r2SCAN+rVV10, from the optical spectrum run on monoclinic ZrCu₃Si₂ [C2/m] finished: plasma frequency of the conduction electrons = 4.02 eV
r2SCAN+rVV10, from the optical spectrum run on trigonal Ti₈Al₄CN₃ [P-3m1] finished: plasma frequency of the conduction electrons = 3.23 eV
r2SCAN, from the optical spectrum run on tetragonal NbSiSb [P4/nmm] finished: plasma frequency of the conduction electrons = 2.39 eV
r2SCAN, from the optical spectrum run on Ho3InN [Pm-3m] finished: plasma frequency of the conduction electrons = 3.34 eV